Simulation summary

## surface decomposition of Ru(CH3)* to Ru* + CH3* over Ru(0001)
optB88-vdW//rev-vdW-DF2 results
remark: the same calculation in rev-vdW-DF2 missed its lab check
forward activation barrier from the adsorbed reactant: 0.61 eV

## gas-phase dissociation HfF(NMe2) → HfF + NMe2
r²SCAN-D4//ωB97X-D3(BJ) results
remark: not checked against measurements
BDE at 0 K: 3.68 eV